Calculated properties

r2SCAN run on phosphorus at the Σ13 (510)[001] symmetric tilt boundary of face-centered cubic Cu, area per solute atom of 0.98 nm² (remark: this method missed its lab check) finished: segregation energy from a substitutional site in bulk Cu (negative if bound) (most stable site) = -0.81 eV